Simulation summary

V4ReMo3 (Fmmm); SevenNet-0 (machine-learned potential) (remark: doubtful: it relaxed to a cell whose proportions differ from the given one's by over 8%; without LO-TO splitting); highest zone-center phonon 241 cm-1
Be4CdZn3Se8 (P3m1); PET-MAD-S 1.6 (machine-learned potential) (remark: without LO-TO splitting); highest zone-center phonon 550 cm-1
rhombohedral In3Al2AsSb4 (R3m), -1% isotropic strain within the (10-10) plane; r2SCAN (remark: without LO-TO splitting); highest zone-center phonon 357 cm-1
tetragonal SrRuFeB2 (I-4m2); HSE06 (remark: without LO-TO splitting); highest zone-center phonon 598 cm-1
Si2Ge3C (Imm2), +1.5% shear strain between [010] and [100]; MACE-MPA-0 (machine-learned potential) (remark: without LO-TO splitting); highest zone-center phonon 485 cm-1
hexagonal Zr2Au2GaAl (P-6m2); PBEsol (remark: without LO-TO splitting); highest zone-center phonon 321 cm-1
cubic Sc2IrCu (Fm-3m), +2.4% isotropic strain within the (110) plane; r2SCAN (remark: without LO-TO splitting); highest zone-center phonon 270 cm-1
cubic BaSrAgBi (F-43m), P = 4 GPa; PBEsol (remark: without LO-TO splitting); highest zone-center phonon 114 cm-1
tetragonal CuAgIn2S4 (I-4); r2SCAN (remark: without LO-TO splitting); highest zone-center phonon 319 cm-1
Ga2Al4N3As3 (Pmm2); PET-OMAD-S (machine-learned potential) (remark: without LO-TO splitting); highest zone-center phonon 604 cm-1
tetragonal NaSbTe2 (P4mm); BEEF-vdW (remark: without LO-TO splitting); highest zone-center phonon 181 cm-1
tetragonal LaNiAs (I41md); PBEsol (remark: without LO-TO splitting); highest zone-center phonon 255 cm-1
PtNi (R-3m), -1% biaxial strain in the (11-20) plane; MEAM (force field) (remark: without LO-TO splitting); highest zone-center phonon 242 cm-1
TlCoCl3 (P63/mmc), -2.4% biaxial strain in the (10-10) plane, other dimensions held; r2SCAN (remark: doubtful: the cells may be in different spin or electronic states, so their differences needn't come from the stated change; without LO-TO splitting); highest zone-center phonon 301 cm-1
cubic Sr6ZrO8 (Fm-3m); r2SCAN (remark: without LO-TO splitting); highest zone-center phonon 570 cm-1
GaAsS4 (I-4); r²SCAN+D4 (remark: without LO-TO splitting); highest zone-center phonon 412 cm-1
cubic AuAgZnIn (F-43m); PBEsol (remark: without LO-TO splitting); highest zone-center phonon 139 cm-1
hexagonal MgB2; PBEsol (remark: without LO-TO splitting); highest zone-center phonon 692 cm-1
Zn2Si (Fm-3m), -2% biaxial strain in the (001) plane; HSE06 (remark: without LO-TO splitting); highest zone-center phonon 245 cm-1
Rb4SSe (P4/mmm); PET-MAD-S 1.6 (machine-learned potential) (remark: without LO-TO splitting); highest zone-center phonon 161 cm-1
tetragonal Ru5Ni (P4/mmm), keeping the Fe5Ni lattice; PBEsol (remark: without LO-TO splitting); highest zone-center phonon 337 cm-1
rhombohedral Pb2Sn2SeTe3 (R3m), +1% isotropic strain within the (0001) plane; PBEsol (remark: without LO-TO splitting); highest zone-center phonon 135 cm-1
Rb2LiIrI6 (P-3m1), at 4 GPa; optB88-vdW (remark: without LO-TO splitting); highest zone-center phonon 316 cm-1
rhombohedral GeC (R-3m), -1% isotropic strain within the (0001) plane; PBEsol (remark: without LO-TO splitting); highest zone-center phonon 961 cm-1
hexagonal Ta2Sn (P63/mmc); HSEsol+SOC (remark: without LO-TO splitting); highest zone-center phonon 224 cm-1
cubic MgTi3N (Pm-3m); PET-OMAD-S (machine-learned potential) (remark: without LO-TO splitting); highest zone-center phonon 623 cm-1
hexagonal GaAlSe2 (P-6m2), keeping the GaAlTe2 lattice; vdW-DF2 (remark: without LO-TO splitting); highest zone-center phonon 373 cm-1
tetragonal HfIn2Al (I-4m2); HSE06 (remark: without LO-TO splitting); highest zone-center phonon 218 cm-1
trigonal SrPbSO6 (P312); vdW-DF2 (remark: without LO-TO splitting); highest zone-center phonon 627 cm-1
rhombohedral Li3AuCl4 (R3m); vdW-DF2 (remark: without LO-TO splitting); highest zone-center phonon 421 cm-1
orthorhombic Ga3AlP2Sb2 (Pmm2); optPBE-vdW (remark: without LO-TO splitting); highest zone-center phonon 375 cm-1
tetragonal IrNiCuAl3 (P4mm); HSE12 (remark: without LO-TO splitting); highest zone-center phonon 420 cm-1